Tl(BF4)F (space group P-1) / DFT (r2SCAN) / electron mass 3° off the [011̄] direction 1.3 m_0 / electron effective mass along a 5.6 m_0
LiTlUSe₃ (space group Cmcm, No. 63) / r2SCAN+rVV10 / electron effective mass along c 3.3 m_0 / electron effective mass along a 5.0 m_0 / electron effective mass along [010] 11 m_0
C7H5O2I (space group P21) / r2SCAN+rVV10 / electron effective mass along [010] 3.5 m_0 / electron effective mass along a 4.4 m_0
CaFeSi₂O₆ (space group P1̄, No. 2) / r2SCAN+U / effective mass m_n* for electrons 19° away from the a axis 0.51 m_0 / electron mass 16° off the [111̄] direction 0.53 m_0 / electron mass 12° off the [11̄1̄] direction 0.54 m_0